First-principles data

bare Mo(110), one impact of a neutral 25 eV Kr atom, incident along the normal, aimed at a point 0.1 Å from the highest Mo atom, on a line that passes 0.10 Å from Mo at the top and 1.47 Å from Mo 2.1 Å below the top, slab at 0 K, depths below the host's highest atom, negative above it / r2SCAN molecular dynamics (remark: one trajectory, not a mean) / distance from the impinging particle to its closest neighbor after 79.9 fs of simulation time 3.23 Å / distance from the impinging particle to its closest neighbor after 119.8 fs of simulation time 3.69 Å / distance from the impinging particle to its closest neighbor after 155 fs of simulation time 4.16 Å / distance from the impinging particle to its closest neighbor after 191 fs of simulation time 4.65 Å